Within r2SCAN, a vacancy of O next to a vacancy of O in alpha-Al2O3 [R-3c] (in its lowest form at each charge) (remark: not checked against measurements) is found to have a defect relaxation volume in charge state +1 at EF = E_VBM of 0.1 Å³ and a ΔV_rel (q = +1, EF = EC) of 8.0 Å³.